TlPb2Nb3O10 (Pmc21, No. 26) was studied in G0W0 with the Bethe-Salpeter equation (from r2SCAN), where its lowest direct exciton energy (G0W0+BSE) equals 3.34 eV and its calculated binding energy of the exciton associated with the optical gap equals 0.43 eV.